PBE force theorem, mean field predicts that chromium antimony trisulfide (No. 62) (transition: Curie) has a mean-field Curie temperature by the force theorem of 111 K.
PBE force theorem, mean field gives the nickel hydride Ni8H (No. 225) (transition: Curie) a mean-field Curie temperature by the force theorem of 336 K.
LDA force theorem, mean field predicts that L10 FeNi (P4/mmm) (transition: Curie) has a mean-field Curie temperature by the force theorem of 1342 K.
PBE force theorem, mean field predicts that the manganese palladium hydride MnPd3H (No. 221) (transition: Curie) has a mean-field Curie temperature by the force theorem of 316 K.
PBE force theorem, mean field gives intermetallic Fe3Co (No. 123) (transition: Curie) a mean-field Curie temperature by the force theorem of 2160 K.
PBE force theorem, mean field gives the manganese cobalt nickel germanide MnCoNiGe (No. 216) (transition: Curie) a mean-field Curie temperature by the force theorem of 745 K.
PBE force theorem, mean field predicts that LaFeNi4 (Cmmm) (transition: Curie) has a mean-field Curie temperature by the force theorem of 734 K.
PBE force theorem, mean field gives the cobalt hydride Co5H (No. 87) (transition: Curie) a mean-field Curie temperature by the force theorem of 1417 K.
PBE force theorem, mean field predicts that intermetallic HfMnIr2 (No. 225) (transition: Curie) has a mean-field Curie temperature by the force theorem of 267 K.
PBE force theorem, mean field gives AgBiCr2O6 (R3) (transition: Curie) a mean-field Curie temperature by the force theorem of 291 K.
PBE force theorem, mean field gives Heusler Co2TiSi (transition: Curie) a mean-field Curie temperature by the force theorem of 571 K.
PBE force theorem, mean field predicts that Mn3Fe3Si2P (No. 189) (transition: Curie) has a mean-field Curie temperature by the force theorem of 1361 K.
PBE force theorem, mean field predicts that the lithium copper nickel fluoride LiCuNiF6 (No. 148) (transition: Curie) has a mean-field Curie temperature by the force theorem of 500 K.
PBE force theorem, mean field gives intermetallic VMnRh2 (No. 225) (transition: Curie) a mean-field Curie temperature by the force theorem of 413 K.
PBE force theorem, mean field predicts that half-Heusler MnPdSb (transition: Curie) has a mean-field Curie temperature by the force theorem of 711 K.
PBE force theorem, mean field gives Sr2CrMoO6 (Fm-3m) (transition: Curie) a mean-field Curie temperature by the force theorem of 644 K.